According to AM05, YRu (Pm-3m) (-2.25% uniaxial strain along [111], other dimensions held) has a density of states N(E) averaged over approximately EF ± 0.2 eV of 0.849 states/eV per atom, an average vF of 5.578 10⁵ m/s, a strain-induced change in total energy of 5.492 meV atom⁻¹ and an applied uniaxial stress (σ > 0 for tension) of -4.171 GPa.

At the optPBE-vdW level, Zr₃Sn (Cmcm) (on the lattice of Ti3Sn) shows a density of states N(E) averaged over approximately EF ± 0.2 eV of 0.614 states/eV per atom.

According to r2SCAN, Ni₅Sn (Cmmm) has a density of states N(E) averaged over approximately EF ± 0.2 eV of 1.349 states/eV per atom.

At the r2SCAN level, Ta₄VMn₅ (P4/mmm) (+2% biaxial strain in the (001) plane, other dimensions held) shows a density of states N(E) averaged over approximately EF ± 0.2 eV of 0.260 states/eV per atom, a strain-induced change in total energy of 20.23 meV atom⁻¹ and an average in-plane stress (σxx + σyy)/2 (tensile > 0) of 11.33 GPa.

At the PBEsol level, orthorhombic WP shows a density of states N(E) averaged over approximately EF ± 0.2 eV of 0.403 states/eV per atom, a Voigt–Reuss–Hill shear modulus of 132.4 GPa, an E_VRH of 336.3 GPa, a ν_VRH of 0.270, a polycrystalline longitudinal sound velocity of 5.798 km/s and a transverse wave speed cT in a polycrystalline solid of 3.255 km/s.

At the SCAN level, LaRu₂GeSi (I4mm) (+2.25% biaxial strain in the (001) plane) shows a density of states N(E) averaged over approximately EF ± 0.2 eV of 0.426 states/eV per atom.

At the r2SCAN+rVV10 level, V₂ZrS₄Te₂ (P-3m1) shows a density of states N(E) averaged over approximately EF ± 0.2 eV of 0.564 states/eV per atom, a near-EF spin polarization of 75.06 % and a largest local spin magnetic moment μ_spin of 1.486 Bohr magnetons.

According to r2SCAN, Co₄Ge (C2/c) (spins ferromagnetic) has a density of states N(E) averaged over approximately EF ± 0.2 eV of 0.625 states/eV per atom, a near-EF spin polarization of -49.05 % and a largest local spin magnetic moment μ_spin of 1.806 Bohr magnetons.

At the r2SCAN level, VTaGe (I4/mmm) shows a density of states N(E) averaged over approximately EF ± 0.2 eV of 0.766 states/eV per atom.

At the PBEsol+SOC level, Na2Zn2GeSn (P-6m2) (on the lattice of Sr2Zn2GeSn) shows a density of states N(E) averaged over approximately EF ± 0.2 eV of 0.535 states/eV per atom.

According to PBEsol, La₃SnN₂ (I4/mmm) has a density of states N(E) averaged over approximately EF ± 0.2 eV of 0.585 states/eV per atom.

At the MS-PBEl level, MoCo4Al5 (P4/mmm) (-2% biaxial strain in the (100) plane) (remark: doubtful: the average over energy may be far from the value at the Fermi level itself, and can even change the other way) shows a density of states N(E) averaged over approximately EF ± 0.2 eV of 0.559 states/eV per atom.

According to r2SCAN, Ti₃Mo₂Cu (P-3m1) (on the lattice of Ti3Ni2Cu) has a density of states N(E) averaged over approximately EF ± 0.2 eV of 0.740 states/eV per atom.

According to HSE06, Rh₃Cu₇ (Cm) has a density of states N(E) averaged over approximately EF ± 0.2 eV of 0.403 states/eV per atom.

According to MS-B86bl, Ti₃Sn (Pm-3m) (-1.2% biaxial strain in the (110) plane) has a density of states N(E) averaged over approximately EF ± 0.2 eV of 1.285 states/eV per atom, a strain-induced change in total energy of 4.510 meV atom⁻¹ and an average in-plane stress (σxx + σyy)/2 (tensile > 0) of -2.910 GPa.

At the HSE06 level, Hf₂InN (P6₃/mmc) shows a density of states N(E) averaged over approximately EF ± 0.2 eV of 0.273 states/eV per atom.

According to r2SCAN, TiVN₂ (R-3m) (-2.25% biaxial strain in the (0001) plane, other dimensions held) has a density of states N(E) averaged over approximately EF ± 0.2 eV of 0.548 states/eV per atom, a strain-induced change in total energy of 22.68 meV atom⁻¹ and an average in-plane stress (σxx + σyy)/2 (tensile > 0) of -18.11 GPa.

According to HSE06, CeAgCd (P-62m) (on the lattice of CeCuCd) has a density of states N(E) averaged over approximately EF ± 0.2 eV of 0.876 states/eV per atom.

According to r2SCAN+SOC, CaRh3Ga2 (P6/mmm) has a density of states N(E) averaged over approximately EF ± 0.2 eV of 0.492 states/eV per atom.

According to PBEsol, KRuBi₂O₆ (R3) (-3.6% biaxial strain in the (0001) plane) has a density of states N(E) averaged over approximately EF ± 0.2 eV of 0.475 states/eV per atom, a near-EF spin polarization of -41.87 %, a largest local spin magnetic moment μ_spin of 0.792 Bohr magnetons and an average in-plane stress (σxx + σyy)/2 (tensile > 0) of -6.600 GPa.

According to r2SCAN, FeIr3 (Pm-3m) (on the lattice of UIr3) has a density of states N(E) averaged over approximately EF ± 0.2 eV of 1.024 states/eV per atom, an average vF of 3.558 10⁵ m/s, a near-EF spin polarization of 0.75 %, a Voigt–Reuss–Hill shear modulus of 81.11 GPa, an E_VRH of 198.3 GPa and an elastic constant C11 of 195.8 GPa.

At the r2SCAN level, Cr₂Mn₃Al (P4/mmm) (-0.75% biaxial strain in the (100) plane) shows a density of states N(E) averaged over approximately EF ± 0.2 eV of 0.501 states/eV per atom, a strain-induced change in total energy of 2.094 meV atom⁻¹ and an average in-plane stress (σxx + σyy)/2 (tensile > 0) of -3.939 GPa.

According to LDA, MgRhCo₂C (P4/mmm) (+1.5% biaxial strain in the (001) plane) (remark: doubtful: the smearing may have much effect on the result) has a density of states N(E) averaged over approximately EF ± 0.2 eV of 0.909 states/eV per atom, a near-EF spin polarization of -25.28 %, a largest local spin magnetic moment μ_spin of 0.327 Bohr magnetons, a magneto-crystalline anisotropy energy per atom (positive values indicate an easy axis) of -0.010 meV atom⁻¹, a MCA energy density (+ easy axis, − easy plane) of -0.138 MJ/m³ and an orbital moment m_orb of the most strongly magnetic element of 0.004 Bohr magnetons.

According to r2SCAN, Ni₃C (P6₃22) (+1.5% biaxial strain in the (10-10) plane) has a density of states N(E) averaged over approximately EF ± 0.2 eV of 0.619 states/eV per atom, a strain-induced change in total energy of 3.847 meV atom⁻¹ and an average in-plane stress (σxx + σyy)/2 (tensile > 0) of 4.226 GPa.

At the optB88-vdW level, PdTe (Fm-3m) shows a density of states N(E) averaged over approximately EF ± 0.2 eV of 0.656 states/eV per atom and an average vF of 9.114 10⁵ m/s.

According to PBEsol, GaAl₂BP₄ (Imm2) has a density of states N(E) averaged over approximately EF ± 0.2 eV of 0.309 states/eV per atom.

At the PBEsol level, Ag₂CoSiTe₄ (I-42m) (+2.4% biaxial strain in the (001) plane, other dimensions held) shows a density of states N(E) averaged over approximately EF ± 0.2 eV of 0.684 states/eV per atom, a near-EF spin polarization of -32.12 %, a largest local spin magnetic moment μ_spin of 1.632 Bohr magnetons, a strain-induced change in total energy of 9.407 meV atom⁻¹ and an average in-plane stress (σxx + σyy)/2 (tensile > 0) of 2.180 GPa.

According to PBEsol+D3(BJ), In₂Te (Fmm2) (+1.8% shear strain between [100] and [010]) has a density of states N(E) averaged over approximately EF ± 0.2 eV of 0.321 states/eV per atom and an average vF of 6.814 10⁵ m/s.

At the LDA level, CeNi₂Al₃ (P6/mmm) shows a density of states N(E) averaged over approximately EF ± 0.2 eV of 0.904 states/eV per atom.

At the SCAN+rVV10 level, Nb₂V₃Fe (R-3m) (+1.6% biaxial strain in the (0001) plane, other dimensions held) (remark: doubtful: the average over energy may be far from the value at the Fermi level itself, and can even change the other way) shows a density of states N(E) averaged over approximately EF ± 0.2 eV of 0.853 states/eV per atom.

According to HISS, Ti3SiO (Cmcm) has a density of states N(E) averaged over approximately EF ± 0.2 eV of 0.227 states/eV per atom.

At the BEEF-vdW level, Sr₃Ga₂As₄ (C2/m) (-0.5% uniaxial strain along [010]) shows a density of states N(E) averaged over approximately EF ± 0.2 eV of 0.079 states/eV per atom.